We ran rev-vdW-DF2 + harmonic transition-state theory on outward diffusion of carbon at the Si/Ti-terminated C54-TiSi2(131) surface (a < b < c convention, 1.4 C nm⁻², emergence from the most stable subsurface site at depth ≤ 2.15 Å to the most stable surface site) (remark: not checked against measurements; a host atom moved far off its site; a lower minimum on the inner side makes the barrier from there higher; the highest saddle may be that of a move along the surface; rough, as the saddle is mainly a motion of other atoms; the saddle leads to a state with a displaced host atom) and found that its log10 k (k in s⁻¹) at 200 °C is 8.7, its log10 k (k in s⁻¹) at 300 °C is 9.4 and its log10 k (k in s⁻¹) at 400 °C is 9.9. When Mg impurity at the Σ9 (114)[1-10] symmetric tilt grain boundary in face-centered cubic Cu (1 solute atom per 1.08 nm²) is calculated with RPBE (remark: only its sign in r2SCAN was checked against measurements), the Rice-Wang change in cleavage work per impurity atom (negative when embrittling), impurity at its minimum-energy site on either cleaved surface is -0.09 eV. When an O atom (neighbours Ga at 1.76 Å (which has 4 O), Ga at 1.79 Å (4 O)) in low-density amorphous InGaZnO4 (5.53 g/cm³) (undefected host, quenched structure no. 5, broadening width 1 eV, energies corrected to reproduce the experimental peak in ZnO) is calculated with r2SCAN with half a core hole (remark: not checked against measurements; a learned potential made the glass), the O K-edge σ_abs at peak 1 of 2 is 1.07 Mb and the X-ray absorption cross-section σ at the 2nd of 2 O K-edge peaks is 1.12 Mb. We ran PBEsol on r2SCAN geometries on Au_Ir substitutional defect in amorphous Ir45Ta55 (averaged over sites) (remark: the same calculation in r2SCAN missed its lab check; a learned potential made the glass; only 2 sites gave a value; sites were chosen for an easy hop of the host's atom) and found that its relative activation energy for vacancy hopping vs Ir (barrier difference less binding) is -0.39 eV. When a P vacancy near the interface of Al2O3 on In-terminated InP(001) (1.9 Å into the InP from interface 2, the lower cation-terminated (001) face of InP against Al2O3, at a site bonded to 4 In) is calculated with HISS (remark: one site in one model; the defect moves or rebonds away from this site; includes a wider rearrangement of the stack; the same calculation in HSE06 missed its lab check), the (+3/+1) charge transition level above the VBM of InP is 1.30 eV. We ran r2SCAN on r2SCAN+rVV10 geometries on an F atom (in CF; bonded to C) of reacted CF3 (split into CF (on W) and 2 × F (on W)) on bare W(110) surface (at a coverage of 0.88/nm²) (remark: other products may be lower) and found that its initial-state Bader charge of F (no core hole) is -0.66 e, its Bader charge on F in the core-hole state, including the charge of the hole is 0.00 e and its number of electrons gained by the adsorbate on core-hole formation from Bader analysis, which overestimates the charge transfer is 0.79. We ran PBEsol on r2SCAN geometries on vacancy-mediated Be diffusion in molybdenum disilicide (I4/mmm) (Si sublattice, paired with V_Si, rich limits at the elemental references or the onset of spontaneous vacancy formation, other compounds not considered) (remark: the same calculation in r2SCAN missed its lab check; may not be converged with the cell's size; diffusion in real samples may be far faster) and found that its Q with thermal equilibrium vacancies (Mo-rich limit) is 2.71 eV and its Q with thermal equilibrium vacancies (Si-rich limit) is 3.62 eV. We ran RPBE ΔSCF on r2SCAN+rVV10 geometries on an N atom (bonded to 2 C and Sn, and to Ta of the surface; one of 2 alike) of intact adsorbed Sn(NMe2)4 on TaN(100) (cubic, clean, distorted) (at a coverage of 0.65/nm²) (remark: its lab check passed, but had no case like this; the thin slab distorts; the surface is metastable, as it has a lower form; the slab is probably too thin, so it may be 0.4 eV off; at best metastable, as a reacted form is lower) and found that its N 1s core-level binding energy relative to E_F (calibrated against one experimental peak) is 399.47 eV and its E_B(N 1s) − E_B(substrate N 1s) is 1.02 eV. We ran collision-limit rate theory on PBE0-D3(BJ)//ωB97X-D3(BJ) on the gas-phase ligand exchange Hf(N(CH3)2)4 + Al(CH3)3 → Hf(N(CH3)2)3(CH3) + Al(N(CH3)2)(CH3)2 (remark: not checked against measurements; no saddle was found, and the real rate may be far lower; one step's saddle wasn't found in DFT; the pair may be trapped as a complex) and found that its upper limit to log₁₀ k at 100 °C (high-pressure limit, k in cm³ molecule⁻¹ s⁻¹) is -10.7, its upper limit to log₁₀ k at 200 °C (high-pressure limit, k in cm³ molecule⁻¹ s⁻¹) is -10.4, its upper limit to log₁₀ k at 300 °C (high-pressure limit, k in cm³ molecule⁻¹ s⁻¹) is -10.2 and its upper limit to log₁₀ k at 400 °C (high-pressure limit, k in cm³ molecule⁻¹ s⁻¹) is -10.0. We ran r2SCAN ΔSCF on r2SCAN+rVV10 geometries on a Ru atom (in ORu; bonded to O, and to 2 Ta of the surface) of reacted RuO4 (split into ORu (on Ta) and 3 × O (on Ta)) on bare Ta(110) surface (at a coverage of 0.81/nm²) (remark: its lab check passed, but had no case like this; its calibration, in a metal, may not carry over; other products may be lower; less sure for a transition metal in a compound) and found that its Ru 3d5/2 core-level binding energy relative to E_F (calibrated against one experimental peak) is 279.02 eV. We ran HSE06 on the complex formed by Se on a lattice site and a Ni interstitial (Se_{Si}–Ni_{i}) in diamond cubic silicon (most stable configuration of each charge state) and found that its relaxation volume in charge state +2 with the Fermi level at the valence band maximum is 10.8 Å3, its relaxation volume of the defect with charge +2, electron chemical potential at the CBM is 5.1 Å3, its min. slope of formation energy vs. (001) biaxial tensile strain across orientational variants of the defect, q = +2, E_F = VBM is -94 meV/%, its upper bound over defect orientations of the formation energy change per unit tensile biaxial strain in the (001) plane, charge +2, Fermi level at VBM is -62 meV/%, its strain derivative of the defect formation energy for uniaxial stress along [110] (tensile strain positive), charge state +2, E_F at the VBM, minimum over defect orientations is -53 meV/% and its upper limit over orientations of the formation energy vs. tensile strain slope, uniaxial stress along [110], charge +2, Fermi energy at the valence band edge is -21 meV/%. We ran HSE06 on r2SCAN geometries on an O atom (bonded to 1 In and 2 Ga; 3.91 Å from the defect) at interstitial H (charge -1; as a hydroxyl; nearest metals Ga at 2.2 Å, Ga at 2.3 Å, In at 2.7 Å, Ga at 3.3 Å and Ga at 3.6 Å) in amorphous In-Ga-O with In:Ga = 1:5 (remark: such values missed their lab check; a learned potential made the glass; the structure isn't a minimum in HSE06; it may ionize in a larger cell; metals trap two of the electrons, and in HSE06 such forms are almost never as stable as charge +1) and found that its nuclear quadrupole coupling constant C_Q of ¹⁷O is 5.39 MHz. We ran r2SCAN on an O atom (of a hydroxyl; neighbours Zn at 1.93 Å (which has 4 O), Zn at 1.97 Å (4 O); H at 0.982 Å; 0.98 Å from the defect) at interstitial H (charge +1; as a hydroxyl; nearest metals Zn at 2.4 Å, Zn at 2.6 Å, Zn at 2.6 Å, Zn at 2.8 Å and Zn at 2.9 Å) in amorphous In-Zn-O with In:Zn = 1:5 (remark: such values missed their lab check; a learned potential made the glass; includes a lasting rearrangement of the glass; the sign means little, as η is near 1) and found that its nuclear quadrupole coupling constant C_Q of ¹⁷O is 5.73 MHz and its electric field gradient asymmetry parameter is 0.89. We ran r2SCAN on HSE06 geometries on an Ag-on-In substitution (AgIn) in bixbyite indium oxide (Ia-3) (charge +1, spin 1/2, on the In site with 6 O at a mean 2.18 Å, about Ci symmetry, nucleus: In with 6 O at 2.12 to 2.26 Å, 3.34 Å from the atom with the most spin, mean of 2 alike) and found that its ¹¹⁵In nuclear quadrupole coupling constant is 138 MHz and its integrated spin magnetization in the atom's Voronoi volume is 0.000 electrons. We ran LAK on r2SCAN geometries on an O atom (bonded to 4 In; 3.52 Å from the defect) at interstitial H (charge +1; as a hydroxyl; nearest metals Zn at 2.4 Å, In at 2.5 Å, Zn at 2.7 Å, In at 2.8 Å and Ga at 2.8 Å) in amorphous In-Ga-Zn oxide (In:Ga:Zn = 3:1:2) (remark: such values missed their lab check; a learned potential made the glass) and found that its nuclear quadrupole coupling constant C_Q of ¹⁷O is 2.78 MHz. When a Ga atom (bonded to 4 O; 3.73 Å from the defect) at interstitial H (charge +1; as a hydroxyl; nearest metals Ga at 2.3 Å, Ga at 2.4 Å, Zn at 2.5 Å, Zn at 2.6 Å and Ga at 3.1 Å) in amorphous oxide with a metal composition of In:Ga:Zn = 1:4:1 is calculated with HSE06 on r2SCAN geometries (remark: such values missed their lab check; a learned potential made the glass), the ⁷¹Ga quadrupolar coupling constant C_Q is -12.4 MHz. We ran binary-encounter-Bethe (BEB) theory on G0W0 levels//ωB97X-D3(BJ) on gaseous SbMe2(SMe) (name: (methanethiolato)dimethylantimony) (remark: not checked against measurements) and found that its electron energy at which the ionization cross section peaks is 62 eV. When the reaction HfCp2Cl2* + H* → HfCpCl2* + CpH* on Hf/N-terminated HfN(100) is calculated with harmonic transition-state theory on r2SCAN+rVV10//rev-vdW-DF2 (remark: the same calculation in rev-vdW-DF2 missed its lab check on barriers; only an estimate, as no saddle converged), the log10 of the reverse rate constant in s⁻¹ at 300 °C, per site at unit coverages is -5.5. When S on N's site next to interstitial H in wurtzite GaN (P63mc) (net spin 0 μB at charge +2 and 1 μB at charge +1) is calculated with r2SCAN (remark: one charge is never the lowest (negative U); the pair isn't bound at some charges; such energies were too low in their lab check), the vertical excitation energy from the defect level to the CBM, initial charge state +1 is 0.89 eV and the vertical emission energy for recombination of a valence band hole with the defect in charge state +1 is 1.48 eV. We ran r2SCAN on r2SCAN+rVV10 geometries on an F atom (bonded to Ge of the surface) of reacted NF3 (split into F2N (on Ge) and F (on Ge)) on Ge(100)-(2×1):H with H–Ge–Ge–H dimers (at a coverage of 0.78/nm²) (remark: other products may be lower) and found that its initial-state Bader charge of F (no core hole) is -0.74 e, its Bader charge on F in the core-hole state, including the charge of the hole is -0.02 e and its number of electrons gained by the adsorbate on core-hole formation from Bader analysis, which overestimates the charge transfer is 0.26. When a gas-phase intermediate on the protolysis route from IrClF5 + HCl to IrCl2F4 + HF (quartet, reactive bonds: old Ir-F and new H-F only) is calculated with PW6B95-D3(BJ)//ωB97X-D3(BJ) (remark: not checked against measurements; strong spin-orbit coupling is left out), the H(298 K) − ΣH(free reactants, 298 K) is 25.7 kJ mol⁻¹. When a Ti atom (in Br3Ti; bonded to 3 Br, and to 4 Si and 3 Co of the surface) of reacted TiBr4 (split into Br3Ti (on Co and Si) and Br (on Co and Si)) on bare CoSi2(111) slab whose topmost trilayer is Si–Co–Si (at a coverage of 0.91/nm²) is calculated with PBEsol ΔSCF on r2SCAN+rVV10 geometries (remark: not checked against measurements; other products may be lower; less sure for a transition metal in a compound), the Ti 2p3/2 BE shift from Ti with 4 bonded Br neighbors in TiBr4 vapor (WF of the adsorbate-free surface added) is -3.92 eV. When subsurface N_i beneath Al/Ru-terminated RuAl(110) (4 N* per cell, areal density 5.3 nm⁻², weakest-binding one moved to its minimum-energy site in the first 2.15 Å under the surface, other N* staying adsorbed) is calculated with rev-vdW-DF2, the greatest distance moved by a host atom under the combined influence of the cell's N atoms is 0.56 Å and the substrate distortion energy E_dist per cell from all nitrogen atoms combined is 1.72 eV. When the reaction PH3(g) → PH2* + H* (dissociative adsorption; PH2 goes to the In atom and H to the As atom) at two bonded surface atoms (bare In and bare As) on clean GaAs(110) (1.35 nm² cell) is calculated with r2SCAN+rVV10 (remark: this method missed its lab check on barriers; the adsorbed state is at another site), the ΔE‡ (from the adsorbed state) is 1.53 eV. When a Ga atom (bonded to 4 O; 3.92 Å from the defect) at an O vacancy with one H 3.9 Å away (charge -1; as H on metal; the missing O was bonded to 4 Zn; the metals nearest to the vacant site are Zn at 1.6 Å, Zn at 1.8 Å, Zn at 1.9 Å, Zn at 2.1 Å and Zn at 2.9 Å) in amorphous Ga-Zn oxide (Ga:Zn = 1:2) is calculated with r2SCAN (remark: such values missed their lab check; a learned potential made the glass; it may ionize in a larger cell; metals trap two of the electrons, and in HSE06 such forms are almost never as stable as charge +1), the ⁷¹Ga quadrupolar coupling constant C_Q is 17.1 MHz and the electric field gradient asymmetry parameter is 0.64. We ran transition-state theory on RPBE with r2SCAN+rVV10's prefactor on a magnesium adatom on niobium (110) (remark: the same calculation in r2SCAN+rVV10 missed its lab check on barriers) and found that its surface-diffusion hop rate per path, lowest-barrier direction, 25 °C is 6.9e+10 s⁻¹. We ran HSE06 on N on O's site next to N on O's site in anatase TiO2 (I41/amd) (charge -1, spin 1/2, about C1 symmetry, nucleus: O with 3 Ti at 1.89 to 2.02 Å, 2.8 Å from the atom with the most spin) (remark: this charge is never the stable one) and found that its ¹⁷O A-tensor eigenvalue of smallest magnitude is -5.60 MHz, its ¹⁷O principal hyperfine coupling constant (middle by magnitude) is -5.62 MHz, its ¹⁷O HFC principal value A_ii (greatest in magnitude) is -16.0 MHz and its core correction A_1c to the ¹⁷O Fermi-contact hyperfine coupling is 2.69 MHz. We ran RPBE-D3(0) on r2SCAN+rVV10 geometries on one Br atom on free-standing graphene with a divacancy whose 4 rim atoms are replaced by N (position: landing site) and found that its net spin magnetisation is 1 μB. We ran optB86b-vdW on r2SCAN geometries on Si dissolved in molybdenum monocarbide (P-6m2) (element-rich limits at μ_i = μ_i(pure element) or where a vacancy formation energy reaches zero, other compounds neglected) (remark: the same calculation in r2SCAN missed its lab check) and found that its equilibrium activation energy for diffusion by the Mo vacancy mechanism, relative to its most stable site (Mo-rich limit) is 9.90 eV, its equilibrium activation energy Q for diffusion via C vacancies in the Mo-rich limit, measured from its lowest-energy site is 3.89 eV, its equilibrium activation energy Q for diffusion via Mo vacancies in the C-rich limit, measured from its lowest-energy site is 8.54 eV and its equilibrium activation energy for diffusion by the C vacancy mechanism, relative to its most stable site (C-rich limit) is 4.34 eV. When the complex formed by an Y-on-Hf substitution and a Zr-on-Hf substitution (YHf–ZrHf) in ferroelectric orthorhombic hafnium oxide (charge +1, spin 1, about C1 symmetry, nucleus: O with 3 Hf at 2.06 to 2.30 Å and 1 O at 2.31 Å, 2.81 Å from the atom with the most spin) is calculated with HSE06 (remark: the electron may be partly the host's own), the N_p↑ − N_p↓ in the atom's PAW sphere is 0.305 electrons. When the complex formed by a Hf-on-Al substitution and a Ti-on-Al substitution (HfAl–TiAl) in wurtzite aluminum nitride (charge +1, spin 1/2, about Cs symmetry, nucleus: Al with 4 N at 1.87 to 1.90 Å, 3.17 Å from the atom with the most spin, mean of 2 alike) is calculated with DD-PBE0 on HSE06 geometries (remark: the isotropic part lacks core polarization), the a_iso(²⁷Al) is 9.30 MHz and the b(²⁷Al) = (A_∥ − A_iso)/2 is 0.92 MHz. We ran PBEsol on HSE06 geometries on a Si dangling bond (backed by two Si and one O) with added NH2 (charge 0; 0.2 Å into the amorphous SiO2 from the Si/SiO2 interface at the channel's upper face; nearest its centre are N at 0.2 Å, H at 1.1 Å and H at 1.1 Å) in a stack of HfO2/SiO2 on Si(001) (remark: atoms' shifts narrowly missed their lab check; one small model of the interface) and found that its defect-induced Si 2p BE shift in the initial-state approximation (one atom, 1.5 Å from the defect center) is 0.08 eV, its defect-induced O 1s BE shift in the initial-state approximation (one atom, 2.8 Å from the defect center) is -0.07 eV, its defect-induced initial-state O 1s binding-energy shift for one atom 2.9 Å from the defect center (lower-valued of 2 site types at that distance) is 0.00 eV, its defect-induced O 1s core-level binding energy shift (initial-state approximation, single atom at 2.9 Å from the defect centre, higher-valued of 2 groups there) is 0.08 eV, its defect-induced Si 2p BE shift in the initial-state approximation (one atom, 3.0 Å from the defect center) is -0.12 eV and its defect-induced O 1s BE shift in the initial-state approximation (one atom, 3.1 Å from the defect center) is 0.12 eV.